Q: What does r2SCAN+rVV10 give for wurtzite AlN doped with 16.7% B on the cation sites, with the dopants aligned in continuous columns along the c axis (Al40B8N48 supercell, zero stress)?
A: The Bader charge of Al (average) is 2.50 e, the Bader charge of B (average) is 2.21 e and the Bader charge of N (average) is -2.45 e.

Q: What does r2SCAN+rVV10 give for AlN, layered hexagonal, buckling suppressed by constraint, Hf dopant on 18.8% and compensating V_cation on 6.25% of cation sites (zero pressure, one Al36Hf9N48 SQS)?
A: The Bader charge of Al (average) is 2.52 e, the Bader charge of Hf (average) is 2.37 e and the Bader charge of N (average) is -2.33 e.

Task: estimate the r2SCAN+rVV10 result for planar-constrained hexagonal h-Al0.75Sc0.25N with 16.7% of the cations replaced by Y (in-plane cell vectors of the wurtzite phase's (0001) plane scaled by -1% biaxial strain, one special quasi-random Al28Sc12Y8N48 cell).
Answer: Bader charge of Al (average) 2.50 e, Bader charge of Y (average) 1.94 e, Bader charge of Sc (average) 1.85 e and Bader charge of N (average) -2.24 e

Task: estimate the r2SCAN+rVV10 result for aluminum and tungsten co-doped ZrO2, monoclinic P21/c polymorph, 12.5% and 6.25% of cation sites respectively (zero pressure, one Zr26Al4W2O64 SQS).
Answer: Bader charge of Al (average) 2.59 e, Bader charge of Zr (average) 2.68 e, Bader charge of W (average) 3.12 e and Bader charge of O (average) -1.35 e

Q: What does r2SCAN+rVV10 give for layered hexagonal (held flat) Al0.75Sc0.25N with Y on 8.33% of the cation sites (clamped to the wurtzite phase's (0001) plane at -2% biaxial strain, one quasi-random Al32Sc12Y4N48 cell)?
A: The Bader charge of Al (average) is 2.51 e, the Bader charge of Y (average) is 1.92 e, the Bader charge of Sc (average) is 1.85 e and the Bader charge of N (average) is -2.29 e.

Q: What does r2SCAN+rVV10 give for AlN (wurtzite), Sc content 25% of cation sites ((0001) film, 0% epitaxial strain, one Al36Sc12N48 SQS supercell)?
A: The Bader charge of Al (average) is 2.50 e, the Bader charge of Sc (average) is 1.89 e and the Bader charge of N (average) is -2.34 e.

Task: estimate the r2SCAN+rVV10 result for Ca-Hf co-doped wurtzite AlN with 8.33% Ca and 8.33% Hf on the cation sites ((0001) film, -2% epitaxial strain, one Al40Ca4Hf4N48 SQS supercell).
Answer: Bader charge of Al (average) 2.50 e, Bader charge of Ca (average) 1.42 e, Bader charge of Hf (average) 2.32 e and Bader charge of N (average) -2.39 e

Q: What does r2SCAN+rVV10 give for wurtzite AlN with Ga on 8.33% of the cation sites and Gd on 8.33% of the cation sites (stress-free, one quasi-random Al40Ga4Gd4N48 cell)?
A: The Bader charge of Al (average) is 2.49 e, the Bader charge of Ga (average) is 1.64 e, the Bader charge of Gd (average) is 1.84 e and the Bader charge of N (average) is -2.37 e.

Q: What does r2SCAN+rVV10 give for tetragonal ZrO2:Al,Ta (P42/nmc, 12.5% Al and 12.5% Ta relative to all cations) (zero pressure, one Zr24Al4Ta4O64 SQS) (remark: the tetragonal cell is distorted, and is tetragonal only on average)?
A: The Bader charge of Al (average) is 2.59 e, the Bader charge of Zr (average) is 2.69 e, the Bader charge of Ta (average) is 3.03 e and the Bader charge of O (average) is -1.36 e.

Task: estimate the r2SCAN+rVV10 result for P21/c HfO2 co-doped with 3.12% Al on the cation sublattice and 1.56% F on the anion sublattice (zero pressure, one Hf31AlO63F SQS).
Answer: Bader charge of Al (average) 2.60 e, Bader charge of Hf (average) 2.72 e, Bader charge of O (average) -1.37 e and Bader charge of F (average) -0.84 e

Task: estimate the r2SCAN+rVV10 result for tetragonal (P42/nmc) Hf0.5Zr0.5O2 with Al on 18.8% of the cation sites and compensating vacancies on 4.69% of the O sites (stress-free, one quasi-random Hf13Zr13Al6O61 cell) (remark: the tetragonal cell is distorted, and is tetragonal only on average).
Answer: Bader charge of Al (average) 2.59 e, Bader charge of Hf (average) 2.73 e, Bader charge of Zr (average) 2.68 e and Bader charge of O (average) -1.41 e

Q: What does r2SCAN+rVV10 give for layered hexagonal (held flat) AlN (clamped to the wurtzite phase's (0001) plane at -3% biaxial strain)?
A: The Bader charge of Al (average) is 2.53 e and the Bader charge of N (average) is -2.53 e.

Q: What does r2SCAN+rVV10 give for wurtzite-type Al0.67Sc0.33N substituted with beryllium on 6.25% of the cation sites and compensating nitrogen vacancies on 2.08% of the nitrogen sites (zero pressure, one Al29Sc16Be3N47 SQS)?
A: The Bader charge of Al (average) is 2.49 e, the Bader charge of Sc (average) is 1.88 e, the Bader charge of Be (average) is 1.72 e and the Bader charge of N (average) is -2.29 e.

Q: What does r2SCAN+rVV10 give for B3-type AlN with cation-site occupancies of 16.7% Mg and 8.33% Ta (zero pressure, one Al36Mg8Ta4N48 SQS)?
A: The Bader charge of Al (average) is 2.49 e, the Bader charge of Ta (average) is 2.47 e, the Bader charge of Mg (average) is 1.69 e and the Bader charge of N (average) is -2.35 e.

Q: What does r2SCAN+rVV10 give for ZrO2 (monoclinic, P21/c) with an overall Al cation-site occupancy of 6.25%, a compensating O-site vacancy fraction of 1.56% and dopants filling in sequence consecutive cation planes parallel to the polar phase's ac plane (Zr30Al2O63 supercell, zero stress)?
A: The Bader charge of Al (average) is 2.59 e, the Bader charge of Zr (average) is 2.68 e and the Bader charge of O (average) is -1.36 e.

Task: estimate the r2SCAN+rVV10 result for Pca2₁ HfO2 with 6.25% Al on cation sites, compensated by vacancies on 1.56% of O sites ((001) film, -1% epitaxial strain, one Hf30Al2O63 SQS supercell).
Answer: Bader charge of Al (average) 2.60 e, Bader charge of Hf (average) 2.72 e and Bader charge of O (average) -1.38 e

Q: What does r2SCAN+rVV10 give for Mg-Zr co-doped wurtzite AlN with 8.33% Mg and 8.33% Zr on the cation sites ((0001) film, -3% epitaxial strain, one Al40Mg4Zr4N48 SQS supercell)?
A: The Bader charge of Al (average) is 2.50 e, the Bader charge of Mg (average) is 1.69 e, the Bader charge of Zr (average) is 2.27 e and the Bader charge of N (average) is -2.41 e.

Task: estimate the r2SCAN+rVV10 result for wurtzite Al0.67Sc0.33N with Y on 16.7% of the cation sites ((0001) film at -1% biaxial strain, one quasi-random Al24Sc16Y8N48 cell).
Answer: Bader charge of Al (average) 2.49 e, Bader charge of Sc (average) 1.88 e, Bader charge of Y (average) 1.96 e and Bader charge of N (average) -2.19 e

Task: estimate the r2SCAN+rVV10 result for Mg-Si co-doped wurtzite AlN with 16.7% Mg and 16.7% Si on the cation sites ((0001) film, +1% epitaxial strain, one Al32Mg8Si8N48 SQS supercell).
Answer: Bader charge of Al (average) 2.50 e, Bader charge of Mg (average) 1.70 e, Bader charge of Si (average) 3.14 e and Bader charge of N (average) -2.47 e

Task: estimate the r2SCAN+rVV10 result for polar orthorhombic (Pca21) Hf0.5Zr0.5O2 with Al on 6.25% of the cation sites, compensating vacancies on 1.56% of the O sites and uncompensated vacancies on 3.12% of the O sites (stress-free, one quasi-random Hf15Zr15Al2O61 cell).
Answer: Bader charge of Al (average) 2.59 e, Bader charge of Hf (average) 2.68 e, Bader charge of Zr (average) 2.57 e and Bader charge of O (average) -1.38 e

Task: estimate the r2SCAN+rVV10 result for B3-type AlN with cation-site occupancies of 16.7% Ca and 16.7% Zr (zero pressure, one Al32Ca8Zr8N48 SQS).
Answer: Bader charge of Al (average) 2.48 e, Bader charge of Zr (average) 2.25 e, Bader charge of Ca (average) 1.43 e and Bader charge of N (average) -2.27 e

Task: estimate the r2SCAN+rVV10 result for layered h-Al0.67Sc0.33N (constrained flat) doped with 4.17 cat.% Ca and with O on 4.17% of the anion sites (zero pressure, one Al30Sc16Ca2N46O2 SQS).
Answer: Bader charge of Al (average) 2.51 e, Bader charge of Sc (average) 1.89 e, Bader charge of Ca (average) 1.42 e, Bader charge of N (average) -2.29 e and Bader charge of O (average) -1.55 e

Task: estimate the r2SCAN+rVV10 result for vacancy-compensated Al-doped Pca2₁ ZrO2 (Al on 12.5% of cation sites, vacancies on 3.12% of O sites) with the dopants filling adjacent cation planes normal to b in turn (Zr28Al4O62 supercell, zero stress) (remark: the polar phase is strongly distorted).
Answer: Bader charge of Al (average) 2.58 e, Bader charge of Zr (average) 2.69 e and Bader charge of O (average) -1.38 e

Task: estimate the r2SCAN+rVV10 result for nitrogen-deficient layered hexagonal Al0.75Sc0.25N (no buckling allowed) with Ca at a cation fraction of 18.8% compensated by vacancies at 6.25% of the nitrogen positions (zero pressure, one Al27Sc12Ca9N45 SQS).
Answer: Bader charge of Al (average) 2.48 e, Bader charge of Ca (average) 1.42 e, Bader charge of Sc (average) 1.88 e and Bader charge of N (average) -2.27 e